Computed values

RuTa14W in Cmmm by r2SCAN → avg. Bader charge (Ta) 0.16 e, avg. Bader charge (W) -0.88 e, avg. Bader charge (Ru) -1.40 e
Ga2Ir4ScZn in P4/mmm by r2SCAN → avg. Bader charge (Sc) 1.61 e, avg. Bader charge (Ir) -0.94 e, avg. Bader charge (Zn) 0.62 e, avg. Bader charge (Ga) 0.77 e